Calculated properties

formula, symmetry, theory, isotropic Eliashberg T_c [K], measured
ThRhGe, I41md, isotropic Eliashberg theory in PBEsol, 8.5, -
MgNi3B2, P6222, isotropic Eliashberg theory in PBEsol, 0.0, -
CaRu2SiAs, I4mm, isotropic Eliashberg theory in PBEsol, 0.1, -
α-ThSi2-type lanthanum disilicide, -, isotropic Eliashberg theory in PBEsol, 2.2, superconducting temperature = 2.3 K (tetragonal)